Calculated properties

Y6IrSe12 (yttrium iridium selenide) in R-3 was studied in DFT-r2SCAN, where its density of states within about 0.4 eV of the Fermi level equals 0.793 states/eV per atom.
Within DFT-PBEsol, Lu9Al3SO2 in P-3m1 is found to have a density of states within about 0.4 eV of the Fermi level of 0.622 states/eV per atom, a shear modulus (Hill average) of 43.97 GPa, a Young's modulus (Hill average) of 113.5 GPa, an elastic constant C11 of 146.7 GPa, an elastic constant C12 of 58.65 GPa and an elastic constant C13 of 66.63 GPa.